Ge$_{5}$C$_{3}$ in R3m, No. 160
functional: GFN1-xTB (tight binding)
volume: 16 Å³/atom

Zr$_{6}$Al$_{2}$GaC$_{3}$ in C2/m, No. 12
functional: PET-OMAD-S (machine-learned potential)
volume: 17 Å³/atom

half-Heusler NbIrSn
functional: optB86b-vdW
volume: 20 Å³/atom

YPt$_{2}$Cu in P4/mmm, No. 123
functional: r2SCAN
volume: 17 Å³/atom